Computed values

| crystal | system | method | remark | result |
|---|---|---|---|---|
| ZrCp(NMe2)3 adsorbed on hydroxylated anatase TiO2(001), with 4.7 terminal OH per nm² | molecularly adsorbed at 0.78 per nm² | r2SCAN+rVV10 | not checked against measurements; the real surface's reconstruction is left out; at best metastable, as a reacted form is lower in r2SCAN+rVV10 | binding energy to the surface (negative if bound) -1.16 eV |
| Li–Se pair (neutral atoms, isolated) | lowest electronic state found, relative to the separated-atom limit | scalar-relativistic CCSD(T) | not checked against measurements | pair interaction energy at an interatomic distance of 0.1 Å 7175.6 eV; pair interaction energy at an interatomic distance of 0.125 Å 4988.0 eV; pair interaction energy at an interatomic distance of 0.15 Å 3615.9 eV; pair interaction energy at an interatomic distance of 0.2 Å 2059.4 eV; pair interaction energy at an interatomic distance of 0.25 Å 1277.5 eV; pair interaction energy at an interatomic distance of 0.3 Å 852.3 eV |